Simulation summary

DFT-PBEsol predicts that SrS₂C₂N₂ [Pnnm] (remark: without LO-TO splitting) has an ω_max(Γ) of 2105 cm-1.